DFT results

crystal & space group & system & functional & remark & formation energy from the elements [eV per atom] \\
\hline
rhombohedral La3Au3Sb2AsH3 & R3, no. 146 & - & HSE06 hybrid DFT & doubtful: it includes the strain energy of another functional's geometry & -0.87 \\
SrAg4Zn & P-6m2 & - & r²SCAN+SOC & - & -0.19 \\
trigonal Mg2BeCd3Se6 & P3m1, no. 156 & - & r2SCAN meta-GGA & - & -0.96 \\
Pb2ZnO2Cl2 & C2/m & - & rev-vdW-DF2 & - & -1.41 \\
tetragonal Pb2TiSiO6 & P4/mmm, no. 123 & - & vdW-DF-C09 & doubtful: it includes the strain energy of another functional's geometry & -2.34 \\
cubic Ta3NbAl12 & Im-3m, no. 229 & - & DFT (PBEsol) & - & -0.18 \\
monoclinic NaHgTe & C2/m, no. 12 & - & r2SCAN meta-GGA & - & -0.59 \\
Sc2Bi2TeSe & P4mm & - & DFT-LDA & doubtful: it includes the strain energy of another functional's geometry & -0.83 \\
trigonal In2NSb & P3m1, no. 156 & - & r2SCAN meta-GGA & - & 0.11 \\
Au2Cu3 & Fdd2 & - & PET-OMAD-S (machine-learned potential) & - & -0.01 \\
trigonal BaFePtO6 & P-31c, no. 163 & ferromagnetically ordered & rSCAN & doubtful: it includes the strain energy of another functional's geometry & -1.43 \\
rhombohedral Mg2ZrGeO6 & R3, no. 146 & - & DFT (PBEsol) & - & -2.70 \\
Cu2Ni2TeO6 & C2/m & - & HSE06 hybrid DFT & doubtful: it includes the strain energy of another functional's geometry & -0.87 \\
ZrIrSi & Pnma & - & HSE06 hybrid DFT & - & -1.30 \\
Al3In3Sb4As2 & P3m1 & - & HSE06 hybrid DFT & doubtful: it includes the strain energy of another functional's geometry & -0.29 \\
PbIn2Se2Te2 & I-4m2 & - & HSE06 hybrid DFT & doubtful: it includes the strain energy of another functional's geometry & -0.33 \\